First-principles data

LDA predicts that Mn5Ge3 in Im-3m (remark: doubtful: it includes the strain energy of another functional's geometry) has a formation enthalpy of 0.00 eV per atom. LDA predicts that RuPd3Si4 in Pm (remark: doubtful: it includes the strain energy of another functional's geometry) has a formation enthalpy of -0.64 eV per atom. AM05 gives In2ZnCu2S5 in Cm (remark: doubtful: it includes the strain energy of another functional's geometry) a formation enthalpy of -0.55 eV per atom. r2SCAN predicts that NiPt2Ru3 in Cm has a formation enthalpy of 0.06 eV per atom. r²SCAN-L predicts that NiAlTe2Br2 in P-1 (remark: doubtful: it includes the strain energy of another functional's geometry) has a formation enthalpy of -0.59 eV per atom. r2SCAN predicts that Li5SbO5 in C2/m has a formation enthalpy of -2.11 eV per atom. PBEsol gives CuPt4 in R-3m a formation enthalpy of -0.06 eV per atom. HSE06 predicts that Fe2La2P2N in C2/m (remark: doubtful: it includes the strain energy of another functional's geometry) has a formation enthalpy of -0.66 eV per atom.